First-principles data

According to rev-vdW-DF2, the reaction 4 IrAl(s) + [Al(N(CH3)2)3]2(g) → 6 AlN(s) + 4 Ir(s) + 3 C(s) + 9 CH4(g) (remark: this method missed its lab check, putting depositions too far uphill) has an electronic reaction energy of -11.27 eV, a reaction free energy with each gas at 1 bar (200 °C) of -16.69 eV, a reaction free energy with each gas at 1 bar (300 °C) of -17.65 eV and a reaction free energy with each gas at 1 bar (400 °C) of -18.59 eV.

At the r2SCAN meta-GGA level, an O atom (bonded to 2 Ga and 1 Zn; 2.70 Å from the defect) at an O vacancy holding one H (charge -1; as H on metal; the missing O was bonded to 2 Ga and 1 Zn; nearest metals Ga at 1.3 Å, Ga at 2.0 Å, Zn at 2.1 Å, Ga at 3.1 Å and Ga at 3.3 Å) in amorphous Ga-Zn-O with Ga:Zn = 2:1 (remark: such values missed their lab check; a learned potential made the glass; metals trap two of the electrons, and in HSE06 such forms are almost never as stable as charge +1) shows a quadrupole coupling C_Q of ¹⁷O of 4.95 MHz and a field-gradient asymmetry η of 0.44.

According to PW6B95-D3(BJ)//ωB97X-D3(BJ), the gas-phase protolysis Ru(dmpd)2 + HCl → Ru(dmpd)Cl + Hdmpd (Hdmpd: 2,4-dimethyl-1,3-pentadiene, dmpd: 2,4-dimethylpentadienyl) (remark: the same calculation in ωB97M-V missed its lab check on activation energies) has a transition-state enthalpy at 298 K (relative to the separated reactants, singlet path, step 2 of 2) of 34.9 kJ/mol.

At the LAK on r²SCAN geometries level, an O atom (bonded to 1 In, 1 Ga and 1 Zn; 3.76 Å from the defect) at an O vacancy (charge 0; the missing O was bonded to 2 In and 2 Zn; nearest metals In at 1.5 Å, Zn at 2.3 Å, In at 2.3 Å, Zn at 3.3 Å and Ga at 3.4 Å) in InGaZnO4 in a low-density amorphous state at 5.24 g/cm³ (remark: such values missed their lab check; a learned potential made the glass) shows a quadrupole coupling C_Q of ¹⁷O of 4.33 MHz.